First-principles data

Within r2SCAN, Ni$_{\mathrm{i}}$ in Hf$_{2}$AlN MAX phase is found to have a Ni binding energy (one added atom) of 0.56 eV, a change in cell volume induced by one extra nickel atom of 5.7 Å3 and a change in total magnetization of the cell upon insertion of one Ni atom of 0.00 Bohr magnetons.

Within r2SCAN, CaHf$_{4}$N$_{6}$ in C2/m is found to have a volume per atom of 13.7 Å3/atom.

Within the study of doping limits (r²SCAN, against HSE06's band edges), Rb2HgSnTe4 in I-42m is found to have an upper limit of the Fermi level under n-type doping, measured down from the CBM of -0.18 eV.

Within r²SCAN+U, AlVO$_{3}$ in R-3 is found to have a shear modulus of 115 GPa and an E of 297 GPa.

The (116) facet of TbNi2P2 in I4/mmm (NM calculation) was studied in r2SCAN, where its WF equals 3.82 eV.

BaSiO$_{3}$ in P2$_{1}$/c was studied in r2SCAN, where its STH level depth equals 2.34 eV and its hole self-trapping energy equals 0.964 eV.

Ho$_{2}$V$_{2}$O$_{7}$ in Fd-3m was studied in r²SCAN+rVV10 (remark: 4f moments left out), where its net spin moment equals 0.18 μB per atom.

Interstitial Mg in Cd5TeSe4 in P3m1 was studied in r²SCAN+rVV10, where its change in total magnetization of the cell upon insertion of one Mg atom equals 0.00 Bohr magnetons.

Within the study of a defect in HSE06 (with r²SCAN+rVV10's lattice and size correction), O$_{\mathrm{F}}$ in InF in Pbcm is found to have a HSE06 donor ionization energy of 0.83 eV, a HSE06 acceptor ionisation energy of the defect, measured from the top of the valence band of 0.05 eV and a HSE06 energy separation between the deepest defect level and the nearest band edge of 0.05 eV.

Ca5Ti2N6 in C2/c was studied in r2SCAN, where its formation enthalpy equals -1.37 eV/atom.

rock-salt PbSe in Fm-3m was studied in r²SCAN+rVV10, where its density equals 8.21 g/cm^3, its decomposition energy ΔE$_{d}$ (compound minus competing phases) equals -358 meV/atom and its atomization energy per atom equals 3.57 eV/atom. Experimentally, it has a density of 8.3 g/cm³ (rock salt, 300 K) and a cohesive energy of 523 kJ/mol (heats of formation).

Within r2SCAN, V$_{7}$Pt in Im-3m is found to have a volume per atom of 13.3 Å3/atom.

Within r²SCAN+rVV10, the (100) surface of Na2Pb3Br8 in C2/m is found to have an ionization energy of 7.24 eV.

A (1 3 0)-oriented surface of Nb$_{4}$AlC$_{2}$ in Cmcm was studied in r2SCAN, where its WF equals 4.27 eV.

A (0 0 1)-oriented surface of Dy$_{5}$BS$_{4}$ in I4/m was studied in RPBE (remark: on (001), next to B and Dy), where its dissociation barrier of adsorbed N$_{2}$ (RPBE) equals 0.28 eV, its RPBE energy barrier for dissociative chemisorption of N$_{2}$(g) equals 0.48 eV and its RPBE dissociative adsorption energy of N$_{2}$ (adjacent fragments) equals -3.20 eV.

Within r2SCAN, the (010) surface of Ag8Ga8TeSe7S8 in P1 is found to have a surface energy σ of 0.37 J m⁻².

MoPt in Pmma was studied in r2SCAN, where its net spin moment equals 0.00 μB per atom.

The (011) surface of Zr2Ta3Ge4 in Pnma was studied in r2SCAN, where its WF equals 4.25 eV.

Within r²SCAN+rVV10, a (1 1 -1)-oriented surface of Rb$_{2}$GeSe$_{3}$ in C2/m is found to have a surface energy σ of 0.21 J m⁻².

Zn$_{3}$NiSn$_{4}$P$_{16}$O$_{48}$ in P1 was studied in HSE06, where its calculated lowest direct bandgap equals 4.23 eV.

The (031) surface of Y2GaGe2 in Immm was studied in r2SCAN, where its surface energy σ equals 1.02 J m⁻².

Neutral V$_{\mathrm{Mn}}$ in Mn$_{5}$ZnGa$_{4}$ in P4/mmm (Mn-rich growth conditions) was studied in r2SCAN, where its E$_{f}$ equals 0.86 eV.

Within the study of doping limits (r²SCAN, against HSE06's band edges), ZnHfN$_{2}$ in P3m1 is found to have an upper limit of the Fermi level under n-type doping, measured down from the CBM of 1.10 eV, a VBM-referenced Fermi energy at the hole-doping limit of 1.19 eV and a lesser of the p-type doping limit above E$_{V}$ and the n-type doping limit below E$_{C}$ of 1.10 eV.

Within the study of adsorption in HSE06+D4 (starting from r²SCAN's structures), a (0 0 1)-oriented surface of Ta$_{5}$Nb$_{2}$W$_{5}$ in C2/m (remark: on one of two sides that nearly tie) is found to have a ΔE$_{ads}$ of O (HSE06-D4) of -2.31 eV.